Formula & System & Functional & Remark & Result \\
\hline
hydrogen abstraction from N2H4* by hfac* yielding NH2NH* and Hhfac* on the (111) face of rhodium & Hhfac: hexafluoroacetylacetone (enol), hfac: hexafluoroacetylacetonate & harmonic transition-state theory on RPBE//rev-vdW-DF2 & the saddle has no imaginary mode on a rigid slab; a lower minimum lies just before the saddle & log10 of the forward reaction rate per site in s⁻¹ at unit coverages and 200 °C 12.0; log10 of the forward reaction rate per site in s⁻¹ at unit coverages and 300 °C 11.9; log10 of the forward reaction rate per site in s⁻¹ at unit coverages and 400 °C 11.8 \\
gaseous Mn(MeCp)(CO)2 & name: dicarbonyl(methylcyclopentadienyl)manganese & B2GP-PLYP-D3(BJ)//ωB97X-D3(BJ) & this method's mean absolute error is over its lab check's limit; a ground state's spin is unsure; spin-contaminated & adiabatic ionization energy 6.85 eV \\
gaseous SO2I2 & name: diiododioxosulfur & B2GP-PLYP-D3(BJ)//ωB97X-D3(BJ) & not checked against measurements & IP_vert 9.89 eV; adiabatic ionization potential (cation consists of loosely bound fragments) 7.93 eV; electron affinity (vertical) 2.21 eV; electron affinity E(optimized neutral) − E(optimized anion) 3.44 eV; vertical detachment energy (VDE) of the anion 4.12 eV \\
W(110) (clean surface) & HfCl4 adsorbed on a full inhibitor layer of ethanethiol (bound by EtSH → C2H5S* + ½ H2; 6.1 per nm²), surface cell area 1.48 nm², p = 10 Pa & transition-state theory on optB88-vdW//r2SCAN+rVV10 & not checked against measurements; with estimated vibrations & log10 θeq of the intact molecule at 250 °C, neglecting reactions -9.6 \\
SiH(NMe2)3 adsorbed on bare α-Al2O3(0001) & undissociated, 0.73 molecules/nm² & rev-vdW-DF2//r2SCAN+rVV10 & not checked against measurements & binding energy to the surface (negative if bound) -2.16 eV \\
a-InGaZnO4 model prepared by cooling at 3 K/ps & Ga atom (bonded to 5 O; 2.01 Å from the defect) at an O vacancy (charge +2; the missing O was bonded to 2 In and 2 Ga; nearest metals Ga at 2.0 Å, Ga at 2.3 Å, In at 2.5 Å, In at 2.5 Å and Ga at 3.0 Å) & LAK on r2SCAN geometries & such values missed their lab check; a learned potential made the glass & gallium-71 quadrupolar coupling C_Q 12.8 MHz \\
m-HfO2(001) on a-SiO2 & Hf atom (bonded to 7 O at 2.04 to 2.26 Å; 6.3 Å into the monoclinic HfO2 from the interface) in a stack & HSE06 & one small model of the interface & q_Hf (IAO, ground state) 1.55 e \\
silicon-I & arsenic interstitial (As_i), M_tot = 0 μ_B at q = +3, M_tot = 1 μ_B at q = +2 & HISS & the same atoms are lower as another defect; it has rearranged away from the named sites; one charge is never the lowest (negative U); the carrier changes its orbital on the way; one vibration describes it poorly; such barriers missed their lab check, and real ones can be far lower & classical h⁺ capture barrier (CCD curve crossing, q_initial = +2) 0.15 eV \\
amorphous In-Ga-Zn oxide (In:Ga:Zn = 5:1:3) & O atom (bonded to 2 In and 1 Ga; 3.02 Å from the defect) at an O vacancy (charge 0; the missing O was bonded to 3 In and 1 Ga; nearest metals In at 2.0 Å, In at 2.1 Å, In at 2.3 Å, Ga at 2.6 Å and In at 3.5 Å) & HSE06 on r2SCAN geometries & such values missed their lab check; a learned potential made the glass; it may ionize in a larger cell & ¹⁷O quadrupole coupling C_Q (eQV_zz/h) -3.64 MHz \\
baddeleyite-type hafnia & fluorine–vacancy defect pair (FO–VO), charge -1, on the O site with 4 Hf at 2.14 to 2.25 Å and the O site with 3 Hf at 2.04 to 2.14 Å, atom: Hf with 5 O at 2.07 to 2.25 Å and 1 F at 2.22 Å, 1.9 Å from the defect & r2SCAN ΔSCF & such values missed their lab check, which had only other elements; the frozen core may make Hf's shifts 10 to 20% too large & Hf 4f XPS chemical shift relative to the defect-free host -2.18 eV; initial-state contribution to the Hf 4f core-level shift relative to the perfect crystal -1.20 eV; core-hole screening component of the hafnium 4f XPS chemical shift vs. the defect-free crystal -0.98 eV \\
gas-phase reaction of Mo(CO)5 with SiH2Cl2 giving the oxidative-addition product Mo(SiH2Cl)Cl(CO)5 & - & ωB97X-D3(BJ) & - & Hirshfeld charge of Mo in the first reactant 0.27 e; bond distance d(Si–Cl) (reactant 2, reacting bond) 2.04 Å; Mayer's bond order for the reacting silicon-chlorine bond in the second-listed reactant 1.18; Hirshfeld partial charge on the Si atom of the second reactant 0.35 e \\
dehydrated amorphous SiO2 surface exposing strained silicon atoms and bearing 1.4 free OH groups per square nanometer & Zr atom (in C9H17N2Zr; bonded to 2 N and 5 C, and to O of the surface) of reacted ZrCp(NMe2)3 (split into C9H17N2Zr (on O) and C2H6N (on Si)), surface coverage 0.69 nm⁻² & r2SCAN on r2SCAN+rVV10 geometries & one small patch, and a learned potential made the glass; the surface is metastable, as it has a lower form; other products may be lower & Q_Bader of Zr (ground state) 2.33 e; Bader charge on Zr in the core-hole state, including the charge of the hole 2.24 e; change in adsorbate Bader electron population from the ground state to the core-hole state (overestimates electron transfer) 0.18 \\
the reaction Ru(cyclo[CCHCHCHCHCH])* → Ru* + cyclo[CCHCHCHCHCH]* on Ru(0001) & - & harmonic transition-state theory on rev-vdW-DF2 & this method missed its lab check on barriers & log10 k_fwd (s⁻¹) at 200 °C 9.3; log10 k_fwd (s⁻¹) at 300 °C 9.9; log10 k_fwd (s⁻¹) at 400 °C 10.4; lg(k_rev/s⁻¹) at 300 °C, site-normalised, unit coverages 10.2 \\
monoclinic P21/c HfO2 with 6.25% cation-site Sr doping and 3.12% of O sites vacant for charge compensation & film constrained in plane to the (001) net of the polar phase, biaxially strained by +2%, own lowest-energy orientation, alloy modeled by one Hf30Sr2O62 SQS & r²SCAN & not checked against measurements & shortest lattice parameter of the pseudocubic cell 5.136 Å; intermediate pseudo-cubic cell parameter 5.166 Å; largest of the three pseudocubic cell lengths 5.379 Å \\
a free-standing (-111) film of 6 cation layers cut from monoclinic (P21/c) HfO2 & bare, doped with 1 Nb for Hf and 1 N for O per 44 Å² cell, dopants in the outermost cation layer & r2SCAN+rVV10 & this method missed its lab check & segregation energy from the film's middle (negative if favorable) -0.494 eV per Nb \\
lone chromium atom on a free-standing one-layer 1H-MoSe2 membrane with a small pore of two neighbouring missing Se columns & adsorption site, 77-atom periodic sheet & r2SCAN+rVV10 & - & E_HOMO vs. vacuum level on the side with the atom -5.04 eV; E_LUMO − E_vac (atom side) -4.69 eV \\